{"compound": "Mg3HfAu4(110) surface", "space_group": "#123", "system": "11.4-Å-thick slab", "method": "r2SCAN+SOC", "remark": "doubtful: it includes the strain energy of another functional's geometry", "surface energy γ [J/m2]": 1.11}
{"compound": "YIrSn", "space_group": "Pnma", "system": "(001) surface, 8.0 Å film", "method": "r2SCAN", "calculated band-gap energy [eV]": 0.00}
{"compound": "Ga3Al5P6As2", "space_group": "#6", "system": "neutral aluminum monovacancy (site 2 of 5), 32-atom supercell, elemental reference states", "method": "r2SCAN", "formation energy [eV]": 5.45}
{"compound": "W2Mo13", "space_group": "#2", "method": "r2SCAN+SOC", "density of electronic states g(E) within roughly 0.4 eV on either side of the Fermi level [states/eV per atom]": 0.573}